Compound  Symmetry  Case  Theory  Remark  Result
rhombohedral B<sub>4</sub>N<sub>2</sub>AsP(11-20) slab  No. 160  t<sub>film</sub> = 4.5 Å  BLYP  -  density of states within about 0.2 eV of the Fermi level 0.146 states/eV per atom
tetragonal SrCu<sub>2</sub>Sb<sub>2</sub>(100) slab  No. 129  t<sub>film</sub> = 4.6 Å  r²SCAN  -  work function 3.99 eV
cubic Li<sub>2</sub>ZnGe(110) slab  No. 216  t<sub>film</sub> = 8.6 Å  LDA  doubtful: it includes the strain energy of another functional's geometry  surface energy 0.96 J/m²
monoclinic Pd<sub>3</sub>PtGe<sub>2</sub>Si<sub>2</sub>  No. 6  -  GGA-PBE  -  formation energy -0.51 eV per atom